{"compound": "Nb3B2 (niobium boride)", "space_group": "P4/mbm", "system": "[110] axis strained uniaxially by +2%", "method": "PBEsol", "density of electronic states g(E) within roughly 0.2 eV on either side of the Fermi level [states/eV per atom]": 0.265, "strain energy per atom [meV/atom]": 5.922, "longitudinal stress in uniaxial tension (+) or compression (−) [GPa]": 7.972}